{"compound": "one Mn atom on free-standing graphene with a divacancy whose 4 rim atoms are replaced by O", "method": "HSE06+rVV10 on r²SCAN+rVV10 geometries", "remark": "not checked against measurements; assumes that the spin changes freely", "through-plane migration barrier across the sheet from the landing site [eV]": 1.56}
{"compound": "inward transport of oxygen atoms at the (10-10)-oriented ruthenium surface", "system": "O coverage 1.4 × 10¹⁴ cm⁻², on-surface → subsurface (to 2.15 Å depth), lowest-energy site for each", "method": "r²SCAN+rVV10 + harmonic transition-state theory on rescaled rev-vdW-DF2 geometries and vibrations", "common logarithm of the first-order rate constant (s⁻¹) at 200 °C": -28.3, "common logarithm of the first-order rate constant (s⁻¹) at 300 °C": -21.1, "common logarithm of the first-order rate constant (s⁻¹) at 400 °C": -16.1}
{"compound": "H/Si(100)-(2×1) (1 ML, one H per dimer atom)", "system": "C atom (in C13H17HfO; bonded to H, 2 C and Hf; one of 8 alike) of the adsorbed product of the step Si-H* + Hf(MeCp)2Me(OMe) → Si-Hf(MeCp)2(OMe)* + CH4, 0.85 nm⁻² coverage", "method": "HSE06 ΔSCF on r²SCAN+rVV10 geometries", "remark": "not checked against measurements; the product may have lower forms", "core-level C 1s binding-energy shift (relative to C bonded to H, 2 C and Hf in gaseous Hf(MeCp)2Me(OMe), 1.42, 1.42 and 2.50 Å from its heavy neighbours) [eV]": -0.25}
{"compound": "GaN with 4.17% cation-site B doping in the layered-hexagonal (h-BN-type) phase, layers held planar", "system": "lattice-matched in plane to wurtzite (0001), biaxially strained by 0%, one SQS supercell (Ga46B2N48)", "method": "r²SCAN+rVV10", "remark": "not checked against measurements", "cell parameter a [Å]": 3.151, "unit-cell dimension along the c axis [Å]": 5.149}